[r²SCAN+rVV10] non-crystalline SiO2 with 4.1 surface OH groups per square nanometer, reaction OH* + iPrOH → OiPr* + H2O (iPrOH = isopropanol), simulation cell cross-section 1.45 nm² (remark: one patch of a glass that a learned potential made; the slab has a lower form): lower bound on the transition state's imaginary frequency = 1026 cm-1, zero-point correction to the transition-state energy (relative to the separated reactants) = -0.09 eV